First-principles data

1. MnCoFe$_2$Al$_8$ in P4/mmm, No. 123, m/n superlattice, m = 2, n = 2: HSE06 calculated band gap 0.00 eV